Computed values

optB88-vdW gives monoclinic Au2KCs3P2 [Pm] a volume of 34.0 Å³/atom.